DFT results

Fe4Co8InGa3 in Pm-3m
functional: PET-OMat-S (machine-learned potential)
transverse sound velocity vt of the polycrystalline aggregate: 2.980 km s⁻¹
elastic Debye temperature θD: 432.3 K

Sr2Ca2MgIn3 in R3m
functional: PET-OMat-S (machine-learned potential)
transverse sound velocity vt of the polycrystalline aggregate: 1.850 km s⁻¹
elastic Debye temperature θD: 194.0 K

FeMn10Os in P1
functional: SevenNet-l3i5 (machine-learned potential)
transverse sound velocity vt of the polycrystalline aggregate: 3.114 km s⁻¹
elastic Debye temperature θD: 466.2 K

CdHgMgTe3 in Cm
functional: GGA-PBEsol
transverse sound velocity vt of the polycrystalline aggregate: 1.493 km s⁻¹
elastic Debye temperature θD: 154.3 K

AgCa8CuPd6 in Fmm2
functional: PET-OMAD-S (machine-learned potential)
transverse sound velocity vt of the polycrystalline aggregate: 1.972 km s⁻¹
elastic Debye temperature θD: 231.3 K

Ag4S2SeTe3 in Cm
functional: PET-OMat-S (machine-learned potential)
transverse sound velocity vt of the polycrystalline aggregate: 1.130 km s⁻¹
elastic Debye temperature θD: 127.3 K

CoCuNi in P4/nmm
functional: GGA-PBEsol
transverse sound velocity vt of the polycrystalline aggregate: 3.089 km s⁻¹
elastic Debye temperature θD: 467.4 K

Zr3MoZn2 in Cmmm
functional: GGA-PBEsol
transverse sound velocity vt of the polycrystalline aggregate: 2.312 km s⁻¹
elastic Debye temperature θD: 295.6 K

AsMgP in Pna21
functional: r²SCAN
transverse sound velocity vt of the polycrystalline aggregate: 2.769 km s⁻¹
elastic Debye temperature θD: 315.6 K

Co2RbSe2 in I4/mmm
functional: r²SCAN
remark: doubtful: it relaxed to a cell whose proportions differ from the given one's by over 8%
transverse sound velocity vt of the polycrystalline aggregate: 2.120 km s⁻¹
elastic Debye temperature θD: 250.3 K

InAlTe3 in P21/c
functional: GGA-PBEsol
transverse sound velocity vt of the polycrystalline aggregate: 1.371 km s⁻¹
elastic Debye temperature θD: 141.9 K

CSSc6Zn2 in C2/m
functional: PET-MAD-S 1.6 (machine-learned potential)
transverse sound velocity vt of the polycrystalline aggregate: 3.314 km s⁻¹
elastic Debye temperature θD: 409.6 K

Na4AlGaF10 in C2/m
functional: SevenNet-0+D3(BJ) (machine-learned potential)
transverse sound velocity vt of the polycrystalline aggregate: 2.866 km s⁻¹
elastic Debye temperature θD: 406.7 K

Ag3Cd2CuS4Si2Te4 in C2
functional: PET-OMAD-S+D3(BJ) (machine-learned potential)
transverse sound velocity vt of the polycrystalline aggregate: 1.694 km s⁻¹
elastic Debye temperature θD: 197.2 K

BeGe2MgP3Sb in P1
functional: SevenNet-l3i5 (machine-learned potential)
transverse sound velocity vt of the polycrystalline aggregate: 2.458 km s⁻¹
elastic Debye temperature θD: 293.4 K

Cu8InNi4Sn3 in I4mm
functional: PET-OMat-S (machine-learned potential)
transverse sound velocity vt of the polycrystalline aggregate: 1.984 km s⁻¹
elastic Debye temperature θD: 277.2 K